Computed values

CuAu-I ordered InGaAs2 (P-4m2, no. 115) by PBEsol -> a-axis lattice constant 4.148 Å, c 5.903 Å
Ag (elemental silver), (0001) slab, thickness ≈ 10 Å by PBEsol -> density of states within about 0.2 eV of the Fermi energy 0.300 states/eV per atom
brucite MgH2O2 (P-3m1), sheet, 3 layers by HSE06@PBE -> valence band maximum below the vacuum level 5.9 eV
MgZnSi2N4 (Pc, no. 7) by PET-OMAD-S (machine-learned potential) -> volume 10 Å³ per atom